Simulation summary

compound & case & theory & remark & result \\
\hline
bixbyite indium sesquioxide & substitutional Ti impurity at the In site complexed with a substitutional N impurity at the O site (Ti_In–N_O), charge 0, on the In site with 6 O at 2.13 to 2.23 Å, atom: Ti with 1 N at 1.86 Å and 5 O at 2.00 to 2.32 Å, part of the defect & HSE06 ΔSCF on r2SCAN geometries & such values missed their lab check, which had only other elements & ΔE_B(Ti 2p) relative to Ti_In (q = +1) -1.29 eV \\
TiN(111)/orthorhombic Hf₀.₅Zr₀.₅O₂/TiN(111) stack with 5.6 additional O atoms per nm² & Ti atom (bonded to 2 N at 2.11 Å, 3 O at 2.15 to 2.25 Å and 1 Ti at 2.89 Å; 2.0 Å from the defect's centre; in the electrode's outer plane that the polarization points towards) at an N vacancy (1.1 Å into the electrode from the electrode's outer plane that the polarization points towards) in a stack & LAK ΔSCF on r2SCAN geometries & atoms' shifts narrowly missed their lab check; one small model of the interface; the oxide has a head-to-head domain wall & XPS binding-energy shift of Ti 2p from the same atom's defect-free value -0.32 eV \\